Sr2BeAs2 (Cmc21) was studied in PET-MAD-S 1.6 (machine-learned potential), where its volume equals 26.7 Å³/atom.
Within mBEEF, Zr4NiPd (I422) is found to have an energy of formation of -0.45 eV/atom.
tetragonal HgMgTe2 (P-4m2) (on the lattice of CdHgTe2) was studied in mBJ, where its calculated smallest direct gap equals 1.271 eV.
Within r2SCAN+rVV10, Cr4SeS7 (Cm) is found to have a mean electron mass of 1.21 m_e.